Computed values

## zinc-blende BAs, under uniaxial strain of +0.8% in the [110] direction
DD-RSH-CAM results
calculated E$_{g}$ (direct): 4.024 eV
lab value: unstrained BAs (F-43m): smallest direct gap 4.12 eV (298 K, ellipsometry)

## tetragonal AgCuCdGeS$_{4}$ [I-4, tetragonal]
M06-SX results
calculated E$_{g}$ (direct): 1.830 eV
hole effective mass (harmonic mean over directions): 0.427 m_0

## tetragonal ScIn$_{4}$N$_{5}$ [I-4m2, tetragonal]
hybrid DFT (HSE06) results
calculated E$_{g}$ (direct): 1.259 eV

## CH3Cl [Cmc21], at 6 GPa
HSE06+D3 results
calculated E$_{g}$ (direct): 7.586 eV